DFT results

## tetragonal Cs3Mn4F12 [No. 123]
HSE06 results
theoretical VBM–CBM gap: 0.00 eV

## La2MnSiO6 [R-3]
r2SCAN+U results
heat of formation: -3.27 eV per atom

## rhombohedral CaAl2ThO6 [No. 155]
HSE06 results
theoretical direct band gap: 6.76 eV
density: 6.75 g/cm^3
energy above the lowest-energy combination of other phases: 47 meV/atom

## monoclinic Hg3IBr5 [No. 9]
HSE06 results
theoretical VBM–CBM gap: 2.91 eV

## orthorhombic BaSrMg2Ge2 [No. 31]
PBE results
cell volume per atom: 27.6 A^3/atom

## tetragonal TiCu2Si2 [No. 139]
r2SCAN+rVV10 results
cell volume per atom: 13.3 A^3/atom

## cubic Na3AlH6 [No. 225]
AFQMC on cohesion (against r2SCAN) results
change in cohesive energy on going from DFT to auxiliary-field QMC: 0.03 eV per atom

## orthorhombic Pd2CuIn [No. 59]
r2SCAN results
density: 10.65 g/cm^3
cohesive energy (E_coh): 4.05 eV per atom
density of states at the Fermi energy: 0.29 per eV per atom

## rhombohedral LiMn2TaO6 [No. 146]
r2SCAN results
heat of formation: -2.48 eV per atom

## MgCrO4 [F-43m]
PBE results
heat of formation: -2.13 eV per atom
lab value: MgCrO4 (phase not stated): formation enthalpy = -321.1 kcal/mol, or -2.321 eV/atom (298 K)

## triclinic V7O15 [No. 1]
r2SCAN+U results
heat of formation: -2.39 eV per atom

## triclinic Ag3BiS3 [No. 2]
r2SCAN+D4 results
cell volume per atom: 21.8 A^3/atom

## tetragonal Ra2SrUO6 [No. 87]
r2SCAN results
net magnetization: 0.00 μB/atom

## SrRuH8 [I4mm], no spin
r2SCAN results
density: 3.54 g/cm^3
cohesive energy (E_coh): 2.97 eV per atom

## cubic BaIrP [No. 198]
r2SCAN+rVV10 results
shear modulus: 37 GPa
Young's modulus E: 99 GPa

## tetragonal Rb2MgHgBr6 [No. 83]
r2SCAN results
net magnetization: 0.00 μB/atom